DFT results

formula, space group, theory, hole mass (harmonic mean over directions) [m_e]
kochkarite (PbBi4Te7), "P-3m1, trigonal", GLLB-SC, 0.094